Calculated properties

| compound | system | functional | mean length of the O-Mo bonds to the surface [Å] | mean length of the C-Mo bonds to the surface [Å] | mean Bader charge of a molecule's largest adsorbed fragment [e] | change in the cell's dipole moment from the uninhibited surface (positive if its positive end points outward) [e Å] |
|---|---|---|---|---|---|---|
| clean Mo(110) | full inhibitor layer of benzoic acid (bound by PhCOOH → C7H5O2* + ½ H2), in-plane cell area 1.54 nm², areal density of 2.0 molecules/nm² | r²SCAN+rVV10 | 2.20 | 2.47 | -2.04 | 0.70 |